{"formula": "the reaction N2O* → N2* + O* on Mo(110) precovered with 1.7 C6H6 per nm²", "case": "1.75 nm² cell", "xc": "harmonic transition-state theory on r2SCAN+rVV10//rev-vdW-DF2", "remark": "the same calculation in rev-vdW-DF2 missed its lab check on clean surfaces' barriers; an adsorbed state may be short-lived; it may split as it lands", "lg(k_fwd/s⁻¹) at 200 °C": 12.5, "lg(k_fwd/s⁻¹) at 300 °C": 12.7, "lg(k_fwd/s⁻¹) at 400 °C": 12.7}
{"formula": "hydroxyl-terminated α-Al2O3(0001) at a bridging OH coverage of 15.3 nm⁻²", "case": "surface O atom (bonded to H and 2 Al, and to Al of the adsorbate; 0.1 Å above the adsorbate-free surface's top heavy atom) beside the adsorbed product of the step O-H* + O-AlBr2* → (O)2AlBr* + HBr (earlier: AlBr3 monomer binds at O-H and loses Br as HBr), surface coverage 0.73 nm⁻²", "xc": "r2SCAN on r2SCAN+rVV10 geometries", "remark": "the product may have lower forms", "ground-state Bader charge of O [e]": -1.52, "atoms-in-molecules (AIM) charge on O with the core vacancy present and its charge counted [e]": -0.96}
{"formula": "Pt2Si", "sg": "I4/mmm", "case": "free-standing 0.63 nm diameter [100] nanowire, 8 atoms per repeat, as Pt5Si3, 300 K, current along the wire", "xc": "PBEsol on rescaled r2SCAN geometries", "remark": "not checked against measurements; partly reconstructed from the ideal cut", "ballistic conductance at -0.2 eV relative to the Fermi level [G₀]": 3.56, "ballistic conductance at -0.1 eV relative to the Fermi level [G₀]": 3.15, "ballistic conductance at +0.1 eV relative to the Fermi level [G₀]": 1.93, "ballistic conductance at +0.2 eV relative to the Fermi level [G₀]": 2.00}
{"formula": "protolytic elimination of HBr from WHBr4 + H2 to form WH2Br3 in the gas phase", "xc": "CCSD(T)//ωB97X-D3(BJ) (ωB97X-V for some structures)", "remark": "the same calculation in ωB97M-V missed its lab check on activation energies; strong spin-orbit coupling is left out; its basis overbinds saddles with such heavy atoms, so the barrier is probably too low", "activation enthalpy at 298 K relative to the separated reactants on the doublet surface [kJ mol⁻¹]": 80.7}
{"formula": "thermal ALD MoSi2 from MoBr4 + Si2Cl6 + H2 (in that order) on Mo/Si-terminated tetragonal MoSi2(110)", "case": "doses: 10 Pa for 2 s then 100 Pa for 10 s then 100 Pa for 10 s, with 5 s purges", "xc": "a mean-field microkinetic model on rev-vdW-DF2 (worse than guessing on published processes)", "remark": "this model missed its lab check; growth from the precursor alone may be false; some by-products' volatility is assumed; self-limited growth; the amount may depend on the film's assumed reach; the outcome rests on a by-product's vapour pressure, which is very unsure", "net Mo loading per cycle at T = 400 °C [atoms/nm²]": 18, "net Si loading per cycle at T = 400 °C [atoms/nm²]": 36}
{"formula": "vacant O site near the boundary between Al2SiO5 and GaN(0001)", "case": "interface 2: N-polar GaN (000-1) vs. amorphous Al2SiO5, site 2.5 Å inside the Al2SiO5, bonded to 1 Al + 1 Si", "xc": "HSE", "remark": "one site in one model", "spin-only total magnetic moment of the supercell, charge state +1 [Bohr magnetons]": 1, "shortest Si-Al internuclear distance across the vacancy with the defect in charge state +1 [Å]": 2.88, "Hirshfeld spin moment of the Al atom carrying the most spin, charge state +1 [Bohr magnetons]": 0.29}
{"formula": "bare GaAs(110)", "case": "etch step (*As)2(*AsH)GaCl → the surface without it + GaCl(g) (GaCl leaving; once the site has reacted with 1 HCl), 1.35 nm² cell", "xc": "rev-vdW-DF2//r2SCAN+rVV10", "remark": "not checked against measurements", "reaction energy for infinitely separated products [eV]": 2.17, "desorption energy of the gas-phase product [eV]": 0.92}
{"formula": "freestanding (111)-oriented cubic fluorite CeO2 (Fm-3m) film 5 cation layers thick", "case": "NH3 uptake: 3 per 51 Å² per face", "xc": "r2SCAN on r2SCAN+rVV10 geometries", "remark": "not checked against measurements; some molecules are loosely bound and turn easily; sensitive to the arrangement of H", "abs. face-to-face vacuum-level offset [eV]": 0.01}